wurtzite MgTe (P63mc) ((10-10) plane strained biaxially by +3%) was studied in PBE, where its electron band mass equals 0.17 m₀.
Within LDA, HgZnS2 (P3m1) is found to have an electron band mass of 0.06 m₀.
Within PBEsol, Zn4S3Se (P3m1) (under uniaxial strain of +2% in the [11-20] direction) is found to have an electron band mass of 0.15 m₀.
A two-dimensional structure of In2Ga4Se3S3 (uniaxially strained by +6% along a shortest lattice vector) was studied in PBEsol, where its electron band mass equals 0.20 m₀.
Within PBE, MgCl2 (P42/mnm) (+2% biaxial strain in the (001) plane, other dimensions held) is found to have an electron band mass of 0.38 m₀.
Within GFN1-xTB (tight binding), Mo4Se5S3 (Cm) (under uniaxial strain of +1% in the [010] direction) (remark: doubtful) is found to have an electron band mass of 0.92 m₀.
Within rVV10, YNbO4 (P-4m2) (at 4 GPa) (remark: doubtful) is found to have an electron band mass of 0.62 m₀.
Within PBE, pyrochlore Y2Ge2O7 (Fd-3m) (under uniaxial strain of +2.4% in the [111] direction) is found to have an electron band mass of 0.31 m₀.
SnO (Pmn21) was studied in rev-vdW-DF2, where its electron band mass equals 0.34 m₀.
LiTaO3 (R-3c) (at 16 GPa) was studied in PBE, where its electron band mass equals 0.68 m₀.
Within optB86b-vdW, Pb2TiZrO6 (Amm2) (remark: doubtful) is found to have an electron band mass of 1.00 m₀.
Sc2GaAl3N6 (Cm) ((100) plane strained biaxially by +2%) was studied in PBE, where its electron band mass equals 0.32 m₀.
Ba2HgB2O6 (R-3m) was studied in PBEsol, where its electron band mass equals 0.41 m₀.
Within PBEsol, Pb2HfZrO6 (P4/mmm) (at 4 GPa) (remark: doubtful) is found to have an electron band mass of 0.26 m₀.
Ga4AlP5 (Cm) (+2% biaxial strain in the (001) plane) was studied in PBE (remark: doubtful), where its electron band mass equals 0.27 m₀.
A sheet of GaTe (+2% biaxial strain in its plane) was studied in PBEsol (remark: doubtful), where its electron band mass equals 0.27 m₀.
Sn3SiO8 (Pmmm) ((010) plane strained biaxially by -2%) was studied in PBE, where its electron band mass equals 0.22 m₀.
ZrO2 (P42/nmc) (on the lattice of SnO2) was studied in PBE, where its electron band mass equals 0.91 m₀.
BaSrTi2O6 (I4mm) was studied in LDA (remark: doubtful), where its electron band mass equals 0.53 m₀.
AgVO3 (Fd-3m) was studied in r²SCAN, where its electron band mass equals 0.61 m₀.
CuAu-ordered Ga2PAs ((001) plane strained biaxially by -1.6%) was studied in PBE, where its electron band mass equals 0.06 m₀.
Within PBEsol, TaSb2VO10 (Amm2) ((010) plane strained biaxially by +0.75%) (remark: doubtful: the differences between the cells may be largely numerical noise or rounding) is found to have an electron band mass of 0.48 m₀.
Within PBE, Cu2InScO4 (P-3m1) (+1.5% biaxial strain in the (11-20) plane) is found to have an electron band mass of 0.47 m₀.
Within PBE, Sn2SiGeO8 (Immm) (+2% biaxial strain in the (001) plane) is found to have an electron band mass of 0.17 m₀.